Simulation summary

Formula, Symmetry, Functional, Calculated smallest direct gap [eV]
GeTiO4, F-43m, PBEsol, 4.452